Calculated properties

According to PBE+D3(BJ), ZrHfF8 (space group P2, No. 3) has an average distance from the F site to its first coordination shell of 2.127 Å. At the PBE+D3(BJ) level, TiHfF8 (space group P2, No. 3) shows an average distance from the F site to its first coordination shell of 1.994 Å.